Calculated properties

1. N2O* dissociation to NO* + N* on CH2CHCHCH2/Mo(110) with 1.8 CH2CHCHCH2 species/nm², 1.12 nm² cell: rev-vdW-DF2 (remark: this method missed its lab check on clean surfaces' barriers; the layer has a lower arrangement that the search missed; the layer rearranges into a higher form than its reference, and a lower one may exist) transition-state energy referenced to the vapour-phase reactant -2.44 eV
2. the reaction Ru(CH2CHCHCH2)(PhEt)* → Ru(PhEt)* + CH2CHCHCH2* on Ru(0001) precovered with 5.0 O per nm², 1.59 nm² cell, PhEt: ethylbenzene: rev-vdW-DF2 (remark: this method missed its lab check on clean surfaces' barriers; the barrier may be far too high, as the path may not begin at the reactant's lowest pose; DFT didn't follow the whole path) transition-state energy referenced to the vapour-phase reactant -1.49 eV, ΔEa,app (covered − clean), with gas-phase reference states 1.38 eV